Computed values

crystal, symmetry, method, density [g/cm³], mean distance to the nearest neighbour [Å], lattice constant a [Å], lattice constant b [Å], lattice constant c [Å], mean distance from the W site to its 6 nearest neighbours [Å]
WNbCN, "Pmm2, #25", DFT-PBE, 11.70, 2.212, 2.861, 2.945, 5.102, 2.209